Simulation summary

orthorhombic ordered Mg0.25Zn0.75O [Amm2], ε_[001] = +1.5%, uniaxial by DFT-PBE -> V/N 13 A^3/atom
tetragonal ordered Mg0.5Zn0.5O [P-4m2] by MACE-MPA-0 (machine-learned potential) -> Hill-averaged shear modulus GH 43.73 GPa, polycrystalline Young's modulus (Hill) 117.0 GPa, c11 206.8 GPa, c12 60.42 GPa, c13 105.5 GPa, c33 131.3 GPa